Within r2SCAN+rVV10//rev-vdW-DF2, the reaction Mo((CH3)3CN)2(N(CH3)2)2(g) + 4 N2H4(g) → Mo(s) + 12 HCN(g) + 17 H2(g) (remark: this method missed its lab check, putting depositions too far uphill) is found to have a reaction energy (electronic) of 22.83 eV, a ΔG at 200 °C with each gas at 1 bar of 2.59 eV, a ΔG at 300 °C with each gas at 1 bar of -0.70 eV and a ΔG at 400 °C with each gas at 1 bar of -4.03 eV.